First-principles data

[DFT-r2SCAN] TiP-type HfAs: ρ_calc = 10.68 g/cc, formation energy ΔEcp relative to the most competing phases = -194 meV atom⁻¹, energy of cohesion = 5.81 eV/atom, DOS(EF) = 0.29 per eV per atom
[DFT-r2SCAN] ZnCu2GeTe3S (space group Cm, monoclinic): net magnetic moment μ = 0.00 μ_B/atom
[r2SCAN+rVV10] β-BiCsS2: compression modulus = 22 GPa
[r2SCAN+rVV10] strontium cadmium zinc selenide (SrCd11Zn4Se16) (space group I-42m, tetragonal): ρ_calc = 5.40 g/cc, formation energy ΔEcp relative to the most competing phases = 46 meV atom⁻¹, energy of cohesion = 2.89 eV/atom
[r2SCAN+U] nickel gallium chromium oxide (NiGaCrO4) (space group P4122, tetragonal), neutral O monovacancy, O-rich growth conditions: ΔEf = 5.03 eV
[the study of a defect (r2SCAN+rVV10, against HSE06's band edges)] BiSb7Te12 (space group C2/m, monoclinic), O interstitial defect: E_f(defect) at EF = (EV + EC)/2 for the most favorable chemical potentials = 0.99 eV, interstitial formation energy at mid-gap (elemental reference) = -1.20 eV
[DFT-r2SCAN] intermetallic Y5Zn2 (space group C2/c, monoclinic): formation energy from the elements = -0.18 eV/atom
[DFT-HSE06] Al16MgSr7Si16O64 (space group P1, triclinic): theoretical Eg = 6.37 eV
[r2SCAN+rVV10] sodium platinum selenide (NaPt2Se3) (space group P-3m1, trigonal): theoretical Eg = 0.95 eV
[DFT-r2SCAN] intermetallic Ba3Ag3Cd2(001) (space group Cmcm, orthorhombic): surface energy per unit area = 0.45 J m⁻²
[DFT-r2SCAN] PdTeI (space group P42/mmc): compression modulus = 30 GPa
[DFT-r2SCAN] intermetallic Ag8In3 (space group C2/m, monoclinic): volume = 18.5 Å³/atom
[DFT-HSE06] CuAlSnSe4 (space group I-4): theoretical Eg = 1.63 eV [experiment: CuAlSnSe4 (tetragonal): band gap 1.9 eV]
[DFT-r2SCAN] dysprosium rhodium silicide (Dy2Rh3Si) (space group R-3m, rhombohedral), (10-11) facet: work function = 3.11 eV
[DD-r2SCANH] thallium samarium tungsten oxide (TlSmW2O8) (space group C2/m, monoclinic) (remark: 4f levels left out): theoretical Eg = 4.42 eV
[DFT-r2SCAN] intermetallic TiMnPt2 (space group P4/mmm, tetragonal): modulus of rigidity = 88 GPa, Young's modulus (Y) = 230 GPa
[DFT-HSE06] cesium cadmium indium telluride (CsCdInTe3) (space group Cmcm, orthorhombic): theoretical Eg = 0.80 eV [experiment: CsCdInTe3 (C2/c): band gap 1.78 eV (direct)]
[DFT-r2SCAN] intermetallic TiW2Re(103) (space group Immm, orthorhombic): surface energy per unit area = 3.57 J m⁻²
[DFT (LDA)] AlB2-type ZrB2 (space group P6/mmm), (10-11) surface: work function = 4.35 eV [experiment: ZrB2 (P6/mmm): work function 3.67 eV (extrapolated to 0 K; increases linearly with temperature, thermionic emission)]
[DFT-r2SCAN] Ba3In2As4O16(010) (space group P21/c, monoclinic): surface energy per unit area = 0.71 J m⁻²
[DFT-r2SCAN] intermetallic Mg3Pt2Ga (space group Fd-3m, cubic): modulus of rigidity = 49 GPa, Young's modulus (Y) = 128 GPa
[r2SCAN, with faces that a learned potential relaxed and DFT didn't] hafnium germanide (Hf5Ge4) (space group Pnma, orthorhombic): E_f (5 nm NP, from slabs relaxed by MLIP, not DFT) = -0.478 eV/atom
[the study of adsorption in BEEF-vdW (on RPBE's structures)] Heusler SnCuNi2(110): standard deviation σ_BEEF of the binding energy of adsorbed OH = 0.27 eV, σ_BEEF-vdW(ΔE_ads(Cl)) = 0.15 eV, Bayesian error estimate (BEEF-vdW) for the difference in chlorine and OH adsorption energies = 0.20 eV
[r2SCAN+rVV10] bismuth copper sulfide (BiCuS2) (space group Pnma, orthorhombic), (015) facet: surface energy per unit area = 0.50 J m⁻²
[the study of a defect in DD-RSH-CAM (with r2SCAN+rVV10's lattice and size correction)] SiS2 (space group P21/c, monoclinic), Sn interstitial defect: DD-RSH-CAM donor ionization energy = 2.49 eV, EA − E_VBM of the defect (DD-RSH-CAM) = 4.46 eV, deepest defect level from the nearest band edge (DD-RSH-CAM) = 2.49 eV
[r2SCAN+rVV10] intermetallic K2SrAu4 (space group R-3m, rhombohedral): modulus of rigidity = 5 GPa, Young's modulus (Y) = 14 GPa
[r2SCAN+rVV10] intermetallic La11Rh4In9 (space group Cmmm, orthorhombic): formation energy from the elements = -0.75 eV/atom
[r2SCAN+rVV10] SnZnSbAs (space group Cc, monoclinic): modulus of rigidity = 31 GPa, Young's modulus (Y) = 79 GPa
[DFT-r2SCAN] calcium copper hafnium sulfide (Ca2Cu2HfS5) (space group C2/m, monoclinic): highest hole effective mass in any crystal direction = 3.00 m0, VB1–VB2 splitting at the VBM = 0.18 eV, minimum VB1–VB2 splitting over states near the VBM = 0.10 eV, energy separation between the VBM and the opposite-spin valence band edge = 0.00 eV
[r2SCAN+U] Fe2O(PO4) (space group C2/c): formation energy from the elements = -2.08 eV/atom
[optB88-vdW] barium telluride (BaTe2) (space group I4/mcm, tetragonal): volume = 38.9 Å³/atom
[DFT-r2SCAN] yttrium cobalt gallium carbide (YCo2GaC) (space group Cmcm, orthorhombic): compression modulus = 140 GPa